DFT results

NbO-type MoN was studied in PBEsol, where its density of electronic states g(E) within roughly 0.4 eV on either side of the Fermi level equals 0.359 states/eV per atom.